Computed values

WC predicts that monoclinic Al2SeSTe (space group Cc, #9) (remark: doubtful: it includes the strain energy of another functional's geometry) has an energy of mixing from Al2Se2Te and Al2S2Te in the I41md structure of 0.155 meV/atom.